DFT results

crystal  space group  case  theory  density of states within about 0.2 eV of the Fermi energy [states/eV per atom]
Ni3Si4  C2/m  (010) surface, 7.2 Å film  DFT (r2SCAN)  0.493